Computed values

r²SCAN predicts that GaAlAsP (R3m) has an energy of the cheapest swap of two unlike atoms of -0.06 eV.
r²SCAN predicts that a neutral O vacancy in K2NiF4-type Ba2RuO4 (I4/mmm) has a change of the net moment by a vacancy of 1.44 μB.
r²SCAN predicts that thortveitite (Sc₂Si₂O₇) (C2/m) (face: (0 1 0)) has a share of the equilibrium shape on {010} of 4 %.
r²SCAN gives ordered W₀.₈₇₅Mo₀.₁₂₅ (R-3m) an elongation of the equilibrium shape of 1, a flatness of the equilibrium shape of 1, a share of the equilibrium shape on its main form of face of 23.8 %, a mean surface energy of the equilibrium shape of 3.59 J/m², a formation energy of a 5 nm particle of 0.440 eV per atom and a sphericity of the equilibrium shape of 0.96.
G₀W₀@r²SCAN, before the exciton gives BaGe2O5 (Cmce) a calculated band gap by G0W0, before the exciton of 4.64 eV.
r²SCAN+rVV10, against HSE06's band edges gives Sn on Sb's site in Sb16Se21S3 (P-1) a defect's deepest level, from the nearer band edge of 0.45 eV, a defect's donor level, below the conduction-band bottom of 1.03 eV, a defect's acceptor level, above the valence-band top of 0.45 eV, a defect's classical barrier to capture of 0.30 eV and a peak energy of the acceptor's emission of 0.70 eV.
r²SCAN+U predicts that ZnVO₃ (C2/c) has a formation energy of -2.15 eV/atom.
r²SCAN predicts that the (01-12) surface of Zr5Ge2C3 (R-3m) has a work function of 3.73 eV.
r²SCAN gives Ca₂PtIrO₆ (P2₁/c) a largest atomic moment of 0.44 μB, a magnetisation of 0.00 T and a lead of parallel spins over the best other order of -8 meV per magnetic atom.
r²SCAN predicts that CoHf24Ta24N24 (Fmm2) (no spin) has a volume of 14.1 Å³/atom.
DD-r²SCANH predicts that α-P₄S₃ has an excess of the least direct gap over the band gap by DD-r2SCANH of 0.01 eV.
r²SCAN gives Sr₂Co₄GaSi₃ (P4mm) a net magnetic moment of 0.00 μB/atom.